Calculated properties

Calculations on MnOs in Pnma, #62 (double counting: following, kelvin: 600) with PBEsol+DMFT at 600 K, paramagnetic yield a band gap of the paramagnetic state from DMFT of 0.0 eV, a DMFT mass enhancement 1/Z of 1.9, a γ per formula unit (DMFT) of 10.0 mJ/(mol K²), a largest long-lived local moment of the paramagnet along a single axis from dynamical mean-field theory of 1.0 Bohr magnetons and a maximum DMFT instantaneous local moment √⟨m_z²⟩ of 2.38 Bohr magnetons.
Calculations on LiCa2FeN2 in I-42m, #121 with r²SCAN yield an average volume per atom of 15.6 Å³/atom.
With PBEsol+DMFT at 600 K with U = 6.5 eV and a fixed double counting, paramagnetic, we obtain for CoNi in R-3m (u: 6.5, double counting: fixed, kelvin: 600) a band gap of the paramagnetic state from DMFT of 0.0 eV, a DMFT mass enhancement 1/Z of 1.9, a γ per formula unit (DMFT) of 27.8 mJ/(mol K²), a largest long-lived local moment of the paramagnet along a single axis from dynamical mean-field theory of 0.7 Bohr magnetons and a maximum DMFT instantaneous local moment √⟨m_z²⟩ of 1.62 Bohr magnetons.
With PBEsol+DMFT at 600 K, paramagnetic, we obtain for Ti3O2F5 in Immm, #71 (double counting: following, kelvin: 600) a band gap of the paramagnetic state from DMFT of 0.0 eV, a DMFT mass enhancement 1/Z of 2.3, a γ per formula unit (DMFT) of 44.1 mJ/(mol K²), a largest long-lived local moment of the paramagnet along a single axis from dynamical mean-field theory of 0.6 Bohr magnetons and a maximum DMFT instantaneous local moment √⟨m_z²⟩ of 1.33 Bohr magnetons.